Calculated properties

crystal  space group  case  theory  remark  result
Cu₃AsSe₄  I4̄2m, #121  +1.8% [100]/[001] shear strain  PBEsol  -  DOS near EF (about ±0.2 eV) 0.334 states/eV per atom; energy difference ΔE with respect to the unstrained lattice 0.716 meV atom⁻¹; stress in shear 0.589 GPa
InPdZrMg  F4̄3m, #216  -  WC  -  DOS near EF (about ±0.2 eV) 0.439 states/eV per atom; ⟨vF⟩ 5.201 10⁵ m/s
Al₅Cu₂NiCoRu  Amm2, #38  -3.6% [001] uniaxial strain  HSE06  -  DOS near EF (about ±0.2 eV) 0.198 states/eV per atom; spin polarisation in the vicinity of the Fermi level 14.39 %; largest local spin magnetic moment μ_spin 1.341 μ_B
ZnCuAgY₃Cd₃  P6̄, #174  -  r2SCAN  -  DOS near EF (about ±0.2 eV) 0.681 states/eV per atom
Fe₆PtPd  P6̄m2, #187  -  PBEsol+SOC  -  DOS near EF (about ±0.2 eV) 1.313 states/eV per atom; largest local spin magnetic moment μ_spin 2.743 μ_B; magnitude of the largest atomic orbital magnetic moment 0.079 μ_B
Ni₃Si  Fm3̄m, #225  -  LDA  -  DOS near EF (about ±0.2 eV) 0.625 states/eV per atom; ⟨vF⟩ 4.755 10⁵ m/s
Pt₂TiSe₄Te₂  Cm, #8  -  rev-vdW-DF2  -  DOS near EF (about ±0.2 eV) 0.309 states/eV per atom
Nb₅CN₄  R3̄m, #166  pressure: 1.5 GPa  PBEsol  doubtful  DOS near EF (about ±0.2 eV) 0.479 states/eV per atom
bcc Ag  -  pressure: 2 GPa  r2SCAN  -  DOS near EF (about ±0.2 eV) 0.268 states/eV per atom; ⟨vF⟩ 14.46 10⁵ m/s; second-order elastic constant C11 105.9 GPa; second-order elastic constant C12 115.2 GPa; second-order elastic constant C44 64.49 GPa
Re₂PtSe₂Te₄  P6̄m2, #187  -  mBEEF  -  DOS near EF (about ±0.2 eV) 0.783 states/eV per atom; spin polarisation in the vicinity of the Fermi level 9.41 %; largest local spin magnetic moment μ_spin 0.429 μ_B
Ni4InSn2Sb  Pmm2  -  r2SCAN  -  DOS near EF (about ±0.2 eV) 0.511 states/eV per atom
Zr₅Se₄  I4/m, #87  +2% [110] uniaxial strain  GAM  -  DOS near EF (about ±0.2 eV) 0.625 states/eV per atom
Sc3HfN4  Cmmm  -3% uniaxial strain along [001]  optB88-vdW  -  DOS near EF (about ±0.2 eV) 0.144 states/eV per atom
Cr2Ir  Fd-3m  +1% biaxial strain in the (001) plane  HSE06  -  DOS near EF (about ±0.2 eV) 0.478 states/eV per atom; energy difference ΔE with respect to the unstrained lattice 3.670 meV atom⁻¹; mean in-plane stress σ∥ (positive = tensile) 4.923 GPa
Au₂AgAsTe₄  I4̄2m, #121  -  SG4  -  DOS near EF (about ±0.2 eV) 0.428 states/eV per atom
GaTa₂  I4/mmm, #139  -  SOGGA  -  DOS near EF (about ±0.2 eV) 0.769 states/eV per atom; ⟨vF⟩ 3.271 10⁵ m/s; Hill shear modulus 85.15 GPa; polycrystalline Young's modulus (Hill) 222.7 GPa; second-order elastic constant C11 261.8 GPa; second-order elastic constant C12 184.9 GPa
Co₃Sr₂O₅  Cmmm, #65  -  r2SCAN  -  DOS near EF (about ±0.2 eV) 0.297 states/eV per atom; spin polarisation in the vicinity of the Fermi level -61.38 %; largest local spin magnetic moment μ_spin 2.404 μ_B
InAg₃AuNi  P6̄m2, #187  in the unit cell of NiAuCu₃In  HSE06  -  DOS near EF (about ±0.2 eV) 0.225 states/eV per atom
AlLa₂O₂  I4/mmm, #139  -  LDA  -  DOS near EF (about ±0.2 eV) 0.969 states/eV per atom
Mo₄V₃  I4/mmm, #139  -  PBEsol  -  DOS near EF (about ±0.2 eV) 0.607 states/eV per atom
CoCu2Ni2  I4mm  -  HSE12  -  DOS near EF (about ±0.2 eV) 0.291 states/eV per atom; spin polarisation in the vicinity of the Fermi level -37.92 %; largest local spin magnetic moment μ_spin 2.236 μ_B
NbRb₂Br₂I₄  I4/mmm, #139  -  vdW-DF3-opt2  -  DOS near EF (about ±0.2 eV) 0.942 states/eV per atom
VTi₃B₄  Cm, #8  +1.5% [100] uniaxial strain, lateral dimensions fixed  PBEsol  -  DOS near EF (about ±0.2 eV) 0.486 states/eV per atom; energy difference ΔE with respect to the unstrained lattice 2.494 meV atom⁻¹; σ_uniaxial (tensile > 0) 6.432 GPa
Pd₅Co  R32, #155  -  MS-PBEl  -  DOS near EF (about ±0.2 eV) 1.250 states/eV per atom; spin polarisation in the vicinity of the Fermi level -72.65 %; largest local spin magnetic moment μ_spin 2.338 μ_B
LaCoO3  R-3c  +1% biaxial strain in the (0001) plane  PBEsol  -  DOS near EF (about ±0.2 eV) 0.502 states/eV per atom; energy difference ΔE with respect to the unstrained lattice 2.027 meV atom⁻¹; mean in-plane stress σ∥ (positive = tensile) 3.322 GPa
In₂B₃N₄As  Imm2, #44  +1.5% equibiaxial strain in (001)  rev-vdW-DF2  doubtful: the k-mesh, or the interpolation on it, may be too coarse  DOS near EF (about ±0.2 eV) 0.234 states/eV per atom
HgInO  Cmme, #67  -  PBEsol+D3(BJ)  -  DOS near EF (about ±0.2 eV) 0.343 states/eV per atom
CuRhNb₄  Cmmm, #65  -  LDA  -  DOS near EF (about ±0.2 eV) 0.982 states/eV per atom
Ga₂Co₄Y₂La  C2/m, #12  +2.25% [001] uniaxial strain  r2SCAN  -  DOS near EF (about ±0.2 eV) 0.649 states/eV per atom; spin polarisation in the vicinity of the Fermi level -19.01 %; largest local spin magnetic moment μ_spin 1.537 μ_B
Mn₄TiTaB₂  Amm2, #38  -  PBEsol  -  DOS near EF (about ±0.2 eV) 0.879 states/eV per atom; spin polarisation in the vicinity of the Fermi level -10.10 %; largest local spin magnetic moment μ_spin 0.277 μ_B
NiCo₂Mo₃Si₃  P3m1, #156  -1% [11̄00] uniaxial strain  r²SCAN+rVV10  -  DOS near EF (about ±0.2 eV) 0.527 states/eV per atom; energy difference ΔE with respect to the unstrained lattice 0.417 meV atom⁻¹; σ_uniaxial (tensile > 0) -1.054 GPa
Y3SnC  Pm-3m  -  rSCAN  -  DOS near EF (about ±0.2 eV) 0.430 states/eV per atom